Computed values

Compound  Space group  Method  Remark  Result
NaK3ZrSe2S2  Cmm2  GGA-PBEsol  without LO-TO splitting  highest-frequency Γ mode without LO–TO splitting 394 cm-1
Fe3Si2  R-3m  MACE-MPA-0 (machine-learned potential)  -  modulus of rigidity (Hill average) 73.94 GPa; polycrystalline Young's modulus (Hill) 189.2 GPa; c<sub>11</sub> 277.3 GPa; c<sub>12</sub> 133.9 GPa; c<sub>13</sub> 56.40 GPa; c<sub>33</sub> 254.2 GPa
MnFePtNi  Pmmm, No. 47  GGA-PBEsol  -  D(E) averaged from about 0.4 eV below to about 0.4 eV above E<sub>F</sub> 0.915 states/eV per atom; maximum local spin moment 3.096 μ_B
CdTiPt<sub>6</sub>  P4/mmm, No. 123  GGA-PBEsol  -  D(E) averaged from about 0.2 eV below to about 0.2 eV above E<sub>F</sub> 0.698 states/eV per atom